* amorphous gallium-zinc oxide (5:1 Ga:Zn), Ga atom (bonded to 4 O; 3.57 Å from the defect) at an O vacancy holding one H (charge +1; as H on metal; the missing O was bonded to 3 Ga and 1 Zn; nearest metals Ga at 1.7 Å, Ga at 2.1 Å, Ga at 2.3 Å, Zn at 2.8 Å and Ga at 3.5 Å): r²SCAN (remark: not checked against measurements; a learned potential made the glass; without the cell's charged background, about 0.2 eV higher per unit of positive charge; with the core hole its sign may differ) initial-state gallium 1s core-electron binding energy minus its mean value in the film without defects 0.35 eV, Ga 1s binding energy shift without final-state effects, relative to the same atom in the absence of the defect 0.50 eV
* near-interface V_Si in a SiO2/Si0.75Ge0.25(110) stack (Si0.75Ge0.25 strained to Si), located in Si0.75Ge0.25, interface 1 at a distance of 2.9 Å: HISS (remark: one site in one model; a metastable level in HSE06; includes a wider rearrangement of the stack; the carrier is trapped on other atoms nearby; its rebonding leaves an atom further out short of a bond; the same calculation in HSE06 missed its lab check) energy of the 0/-1 transition level relative to the valence-band edge of Si0.75Ge0.25 0.95 eV
* α-Al2O3 (space group R-3c), (F_O–Zr_Al) defect complex, charge +1, spin 1/2, about C1 symmetry, nucleus: Zr with 5 O at 1.99 to 2.16 Å and 1 F at 2.12 Å, part of the defect and with the most spin: r2SCAN on HSE06 geometries (remark: hardly checked against measurements for such a metal; much of the isotropic part may be the PAW potential's error; the isotropic part is numerically unsure by about 3 MHz; the orbital term is left out, and may be large; the isotropic part lacks core polarization; in a test radical the isotropic part was over 25% off the all-electron value) ⁹¹Zr isotropic hyperfine coupling constant 143 MHz
* Ga-on-Si substitution near the SiO2/polar GaN interfaces, 2.0 Å into amorphous SiO2 from interface 1 (Ga face, (0001), of GaN), site bonded to 4 O: TASK (remark: one site in one model; one charge is only metastable; involves a charge at which the stack's own anions bond to each other; the same calculation in HSE06 missed its lab check) energy of the +1/0 transition level relative to the valence-band edge of GaN -0.63 eV